Computed values

We ran HSE06 on PbLa2SnO6 (R3) and found that its calculated band gap is 3.80 eV. We ran r2SCAN on tetragonal As1 O1 Sc1 Zn1 (P4/nmm) and found that its calculated smallest direct gap is 1.265 eV. When rhombohedral Ge4 S1 Se1 Te2 (R3m) is calculated with r2SCAN (remark: without LO-TO splitting), the top optical phonon is 238 cm⁻¹. When orthorhombic Bi1 Cu1 Hf1 S4 (Imma) is calculated with PBEsol (remark: without LO-TO splitting), the top optical phonon is 347 cm⁻¹.